Calculated properties

r²SCAN run on rhombohedral Ti5Fe4Sb4 (R3m) finished: Fermi-level density of states = 0.39 per eV per atom
r²SCAN+rVV10 run on monoclinic La6As5Te (C2/m) finished: theoretical band-gap energy (incl. SOC) = 0.00 eV